DFT results

Within DFT (r2SCAN), an O atom (bonded to 2 In and 2 Ga; 2.62 Å from the defect) at interstitial H (charge -1; as a hydroxyl; nearest metals Zn at 2.2 Å, In at 2.4 Å, In at 2.6 Å, Ga at 2.7 Å and Zn at 3.2 Å) in amorphous oxide with a metal composition of In:Ga:Zn = 4:1:1 (remark: such values missed their lab check; a learned potential made the glass; the structure isn't a minimum in HSE06; metals trap two of the electrons, and in HSE06 such forms are almost never as stable as charge +1; includes a lasting rearrangement of the glass; the sign means little, as η is near 1) is found to have a quadrupole coupling C_Q of ¹⁷O of 2.23 MHz and a field-gradient asymmetry η of 0.99.

Within r²SCAN+rVV10, the etch step (*O)2TiF2 + H2O(g) → (*O)TiF2(OH) + *OH (H2O breaking the Ti-O back bond; once the site has reacted with 1 HF; Ti in place of the reacting Si atom; the site also has a dative bond to *OH) on α-cristobalite SiO2(101) surface with 4.9 single silanols/nm² (lateral cell size: 1.63 nm²) (remark: not checked against measurements; other bonds change too) is found to have a reaction energy (from the separated reactants to the product, at the best site found) of -0.07 eV.

Within r²SCAN+rVV10, one NO molecule in a-SiN:H ([H] = 20 at.%, cell composition Si44N62H26) (min.-energy site, 1 cell, d(center–nearest atom) = 2.05 Å in pristine glass, min. contact d(N···H) = 2.15 Å) (remark: not checked against measurements; the glass is a bond-switching model; the search can miss sites where the gas takes an electron or reacts) is found to have a solution energy (from the free gas, negative if bound) of -0.07 eV and a zero-point correction to the solution energy of 0.04 eV.

Within RPBE, an N dangling bond (backed by three Si) near the interface of Si3N4 on Si(111) (5.2 Å into the amorphous Si3N4 from interface 1, total charge 0, reaction: N• + H2 → N-H + H) (remark: one path at one site in one model; not checked against measurements) is found to have an energy of the transition state relative to the neutral passivated site alone and a free H atom of 0.35 eV and an energy of the final state relative to the neutral passivated site alone and a free H atom of 0.35 eV.

Within RPBE ΔSCF on r²SCAN+rVV10 geometries, a C atom (in C2H5; bonded to 3 H and C; one of 2 alike) of reacted GaEt3 (split into C2H5Ga (on Rh) and 2 × C2H5 (on Rh)) on clean Rh(111) (coverage 1.01 × 10¹⁴ cm⁻²) (remark: its lab check passed, but had no case like this; other products may be lower) is found to have a core-level C 1s binding energy (from the Fermi level, calibrated to one measured line) of 284.27 eV.

A loss peak (mostly the Ge-H stretch of GeH bonded to three Ge) in the infrared difference spectrum (after less before, reacting groups only, field normal to the surface, 20 cm-1 line width) of the step AsH3(g) + H* → AsH2* + H2(g) (at a surface Ge atom) on H-terminated Ge(111) (slab model with a cell area of 1.2 nm²) was studied in r²SCAN+rVV10 (remark: not checked against measurements; this method's intensities are noisy on Si and Ge, and weak ones by twofold or more; the product may have lower forms), where its infrared intensity lost (per cell, as that of one line of the same height) equals 27 km/mol.

Within ωB97M-V/SMD//B3LYP-D4, the aqueous oxidation of the Si-H bond of Si(BH3⁻)(SiH3)(OH)-H (a cluster model of silicon with boron) by peracetic acid (3 further explicit waters, etchant at 1 mol/L, one-step oxidation) (remark: this method missed its lab check) is found to have a Gibbs energy of the reactant complex relative to the separated reactants (25 °C) of 20.4 kJ/mol, a Gibbs energy of the transition state relative to the separated reactants (Si-O forms, H-O forms, Si-H breaks and O-O breaks, 25 °C) of 104.4 kJ/mol and a Gibbs energy of the product complex relative to the separated reactants (25 °C) of -425.4 kJ/mol.

A Hf atom (in C12H30HfN3; bonded to 3 N and C, and to 2 O of the surface) of the adsorbed product of the step O-H* + Hf(NEt2)4 → O-Hf(NEt2)3* + HNEt2 on hydroxylated (-111) face of monoclinic-phase HfO2 bearing 2.3 terminal and 2.3 bridging OH groups per square nanometer (coverage 0.76 × 10¹⁴ cm⁻²) was studied in r²SCAN ΔSCF on r²SCAN+rVV10 geometries (remark: its lab check passed, but had no case like this; the product may have lower forms; less sure for a transition metal in a compound), where its core-level Hf 4f7/2 binding-energy shift (relative to the substrate's own line) equals -0.66 eV, its initial-state part of the Hf 4f7/2 shift (relative to the substrate's own line) equals -0.59 eV and its final-state (screening) part of the Hf 4f7/2 shift (relative to the substrate's own line) equals -0.07 eV.

H interstitial in an amorphous In-Ga mixed oxide (In:Ga = 2:1 by moles of metal) (charge +1, hydroxyl configuration, O coordinated to Ga at 1.91 Å and In at 2.32 Å, second-nearest O to H at 2.25 Å) was studied in DFT (r2SCAN) (remark: a learned potential made the glass; this method's wavenumbers just missed their lab check), where its harmonic O-H stretch wavenumber equals 3626 cm-1, its O-H bond length equals 0.973 Å and its Bader charge of H equals 0.60 e.

CsCl-type RuAl(110) under a thin melt-quenched SiO2 layer deposited with about 4 extra O atoms per nm² (film areal density 43×10¹⁴ cm⁻², averaged over 2 structural models, A = 101 Å²) was studied in LAK + Boltzmann transport (remark: the same calculation in r2SCAN missed its lab check on pure metals; a learned potential made the layer), where its diffuseness 1 - p of electron scattering (share of drift momentum lost, 0 if specular) equals 0.728, its added resistivity times thickness per surface of a thick film (averaged over current directions) equals 7.97 μΩ cm nm, its added resistivity times thickness per surface of a thick film (current along [001]) equals 3.91 μΩ cm nm and its added resistivity times thickness per surface of a thick film (current along [1-10]) equals 12.04 μΩ cm nm.

Within B3LYP-D4/C-PCM, the second transition state in the aqueous cleavage of the Si-Si bond of SiH2(SiH3)-SiH3 (a cluster model of silicon) by NH2O⁻ (3 further explicit waters, etchant at 1 mol/L, associative path; at this point: Si-Si breaks) is found to have a Si-Si distance (bond to the leaving group) of 3.601 Å and a magnitude of the imaginary frequency of 98 cm-1.

Within harmonic transition-state theory on rev-vdW-DF2, the reaction CHCHO* → C2H2* + O* on Ru(10-15) (remark: this method missed its lab check on barriers) is found to have a log10 of the forward rate constant in s⁻¹ (200 °C) of 6.9, a log10 of the forward rate constant in s⁻¹ (300 °C) of 8.0, a log10 of the forward rate constant in s⁻¹ (400 °C) of 8.7 and a log10 of the backward rate constant in s⁻¹ (300 °C, per site at unit coverages) of -2.8.

Fe_{Al} in ordered In0.75Al0.25As [P-43m, #215] (atomically ordered alloy) was studied in r²SCAN+rVV10, where its Bader charge of the Fe atom (defect charge 0) equals 0.86 e and its Bader charge of the Fe atom (defect charge -1) equals 0.75 e.

Within r²SCAN+rVV10, a freestanding (101)-oriented tetragonal ZrO2 (P42/nmc) thin film with a thickness of 5 cation layers (top and bottom surfaces each with 5 H2O added per 45 Å², Miller indices of the 3.6 × 3.6 × 5.2 Å cell) (remark: this method missed its lab check) is found to have a surface energy (mean of both faces, relative to the crystal and free H2O at 0 K) of -0.6 J/m² and an energy change from the bare film (per H2O taken up, negative if favorable) of -1.148 eV.

The reaction Si-H* + SiH3(NSi2H6) → Si-SiH3* + disilazane (ligand exchange on a hydrogen-ended surface) on Si(100)-(2×1) with a monolayer of hydrogen (one H on every dimerized Si) (computational cell spanning 1.18 nm^2) was studied in r²SCAN+rVV10, where its change in the cell's outward dipole (at the transition state, from the surface before the step) equals 0.75 e Å, its Hirshfeld charge of the reacting H atom (at the transition state) equals 0.07 e, its Hirshfeld charge of the reacting N atom (at the transition state) equals -0.23 e and its change in the cell's outward dipole (after the step, with any gaseous product gone, from the surface before the step) equals -0.01 e Å.

Within r²SCAN-D4//ωB97X-D3(BJ), electron-attachment-induced SH loss from gas-phase BBr2(SH) giving BBr2⁻ (remark: not checked against measurements) is found to have a thermochemical threshold energy at 0 K of 2.87 eV.

the Σ33 [1-10](225) symmetrical tilt grain boundary in face-centered cubic copper was studied in DFT (r2SCAN) (remark: may depend on the cell's size), where its radius of the largest interstitial hole, to the nearest nucleus equals 1.92 Å.

Within hybrid DFT (HSE06), a nearest-neighbor H_{i}–Li_{Zn} pair in InGaZnO4 [P2/m, #10] (Ga and Zn ordered in rows, charge +1, spin 1/2, about C1 symmetry, nucleus: O with 2 Ga at 1.97 to 1.98 Å and 1 Li at 2.01 Å, with the most spin) is found to have a principal ¹⁷O hyperfine value (smallest in size) of 68.0 MHz, a principal ¹⁷O hyperfine value (middle in size) of 70.0 MHz, a principal ¹⁷O hyperfine value (largest in size) of -295 MHz and a core-polarization part of the isotropic ¹⁷O hyperfine coupling of 104 MHz.

The reaction NH2* + Hacac → acac* + NH3 (Hacac = acetylacetone (enol)) on a-Si3N4 with 4.3 NH2/nm² and 4.3 NH/nm² (1.16 nm² periodic slab model) was studied in r²SCAN+rVV10 (remark: one patch of a glass that a learned potential made; the slab has a lower form), where its Bader charge of the reacting Si atom at the transition state equals 3.20 e, its Bader charge of the reacting N atom at the transition state equals -1.41 e, its Bader charge of the reacting O atom at the transition state equals -1.30 e and its Bader charge of the reacting H atom at the transition state equals 0.54 e.

Within PBE0-D3(BJ), the gas-phase reaction Y(dmamp)3 → Y(dmamp)2 + dmamp (dmamp: 1-dimethylamino-2-methyl-2-propoxo) is found to have a Y-O distance to the leaving ligand in the reactant of 2.115 Å, a Y-N distance to the leaving ligand in the reactant of 2.682 Å, a total Wiberg-Mayer bond order to the leaving ligand of 0.92, a Bader charge on the leaving ligand in the reactant of -0.75 e and an electronic dissociation energy to unrelaxed fragments of 565 kJ/mol.

Within r²SCAN+rVV10, the etch step *OH + *OH → *O + H2O(g) (H2O forming from OH and a neighbouring OH; once the site has reacted with 2 HBr) on (110)-oriented rutile TiO2 with a bare surface (in-plane supercell area: 1.15 nm2) (remark: not checked against measurements; sensitive to the slab's thickness; the initial surface may have a lower form) is found to have a reaction energy (to the separated products) of 2.30 eV and a reaction energy (to the adsorbed products, before desorption) of 0.53 eV.

Within DFT (r2SCAN), O interstitial in an amorphous In-Zn mixed oxide (In:Zn = 1:2 by moles of metal) (charge 0, as a peroxide ion, with O bonded to Zn at 1.97 Å, In at 2.09 Å, and O bonded to Zn at 2.06 Å, Zn at 2.12 Å, Zn at 2.18 Å) (remark: a learned potential made the glass) is found to have a O-O bond length of 1.479 Å, a highest harmonic wavenumber of the defect's atoms, with the host held of 872 cm-1 and a mean Bader charge of that O of -0.70 e.

Within a collision-limit estimate on CCSD(T)//PBE0-D3(BJ), the gas-phase reaction HfMe → Hf + Me (remark: not checked against measurements; spin-orbit coupling is treated only roughly) is found to have a log10 of an upper bound on the high-pressure rate constant in s⁻¹ (200 °C) of -13.5, a log10 of an upper bound on the high-pressure rate constant in s⁻¹ (300 °C) of -8.4 and a log10 of an upper bound on the high-pressure rate constant in s⁻¹ (400 °C) of -4.9.

aqueous [Au(OH)(H2O)] (linear, singlet) was studied in B3LYP-D4/C-PCM with 12 explicit outer waters, where its mean bond length from Au to hydroxide equals 2.014 Å, its mean bond length from Au to water equals 2.076 Å, its mean number of hydrogen bonds donated to the outer waters equals 2.7 and its mean number of hydrogen bonds accepted from the outer waters equals 3.

P42/nmc-phase ZrO2 with 6.25% Y and 3.12% Si cation substitution, compensated by vacancies on 1.56% of the O sites (fully relaxed Zr29Y2SiO63 supercell, one special quasi-random structure) was studied in DFT (r2SCAN) (remark: the same calculation in r2SCAN+rVV10 missed its lab check), where its mean static permittivity (at fixed strain) equals 39.7, its lowest principal static permittivity (at fixed strain) equals 22.0, its middle principal static permittivity (at fixed strain) equals 44.0 and its highest principal static permittivity (at fixed strain) equals 53.1.

Within B2GP-PLYP-D3(BJ)//ωB97X-D3(BJ), the gas-phase dissociation GeMe3(OtBu) → GeMe3 + OtBu (remark: not checked against measurements) is found to have a bond dissociation energy at 0 K of 4.11 eV.

the transition state of the gas-phase reaction Al(CH3CH(CH3)O)(CH3)2 + SiH(OSiH3)3 → AlH(CH3CH(CH3)O)(CH3) + Si(CH3)(OSiH3)3 (singlet path; second reactant: a molecular model of a hydride; surface modeled: silica) was studied in ωB97X-D3(BJ), where its Al-C distance (breaking bond) equals 2.16 Å, its Al-C Mayer bond order (breaking bond) equals 0.46, its Si-H distance (breaking bond) equals 1.72 Å, its Si-H Mayer bond order (breaking bond) equals 0.39, its Al-H distance (forming bond) equals 1.64 Å and its Al-H Mayer bond order (forming bond) equals 0.51.

Within ωB97M-V/SMD//B3LYP-D4 with no outer waters, the [BiF5]²⁻ dianion in the aqueous phase (distorted SPY-5, singlet) is found to have a lowest Wiberg bond order from Bi to F of 0.35 and a highest Wiberg bond order from Bi to F of 0.47.

Within HSE06 on r²SCAN geometries, an O atom (bonded to 3 Ga; 3.75 Å from the defect) at interstitial H (charge -1; as H on metal; nearest metals Ga at 1.5 Å, Ga at 2.5 Å, In at 2.5 Å, Ga at 3.0 Å and Ga at 3.2 Å) in amorphous InGaO_x (In/Ga = 1/5) (remark: such values missed their lab check; a learned potential made the glass; usually not the lowest form at this charge; includes a lasting rearrangement of the glass; the sign means little, as η is near 1) is found to have a quadrupole coupling C_Q of ¹⁷O of -3.94 MHz.

An F atom (bonded to Ir of the surface; one of 2 alike) of the adsorbed product of the step WF5* → WF4* + F* (earlier: WF6 dissociates at its bond to F) on clean Ir(111) (coverage 0.98 × 10¹⁴ cm⁻²) was studied in RPBE ΔSCF on r²SCAN+rVV10 geometries (remark: not checked against measurements; the product may have lower forms), where its core-level F 1s binding-energy shift (relative to F bonded to W in gaseous WF6, after adding the adsorbate-free surface's work function) equals -5.96 eV.

Sc_{W} in W [Im-3m, #229] was studied in LAK + defect scattering theory (remark: spin-orbit coupling would change it), where its residual resistivity in the dilute limit equals 5.85 μΩ cm per at.%.

Within ωB97X-D3(BJ), the gas-phase reaction HfCpCl3 + Si(OCH3)(OSiH3)3 → Hf(OSi(OSiH3)3)CpCl2 + CH3Cl (second reactant: a molecular model of a methoxy group; surface modeled: silica) is found to have a Hf-O distance (new bond in the first product) of 1.94 Å, a Hf-O Mayer bond order (new bond in the first product) of 0.99, a Hirshfeld charge on the Hf in the first product of 0.64 e, a C-Cl distance (new bond in the second product) of 1.77 Å, a C-Cl Mayer bond order (new bond in the second product) of 0.97 and a Hirshfeld charge on the C in the second product of -0.08 e.